According to WC, Au (gold) in Fm-3m (under uniaxial strain of +3% in the [110] direction, other dimensions fixed) has a DOS within ~0.2 eV of E_F of 0.282 states/eV per atom, a Fermi velocity averaged over the Fermi surface of 13.62 10⁵ m/s, a direction-averaged Drude plasma frequency of 8.904 eV, a ρ_0λ averaged over transport directions of 8.588 10⁻¹⁶ Ω m² and an axial stress under uniaxial loading (tensile positive) of 6.759 GPa. Measurements on unstrained Au (Fm-3m) find a plasma energy of 9 eV (approximate, Drude plasma energy). At the r²SCAN level, LiCu6In in P-6m2 shows a DOS within ~0.2 eV of E_F of 0.218 states/eV per atom. According to BEEF-vdW, ZrNb3C2P2 in P3m1 (in the TiNb3C2P2 lattice) has a DOS within ~0.2 eV of E_F of 0.242 states/eV per atom. According to WC, Rh3Sb in I4/mmm has a DOS within ~0.2 eV of E_F of 1.430 states/eV per atom and a Fermi velocity averaged over the Fermi surface of 2.299 10⁵ m/s.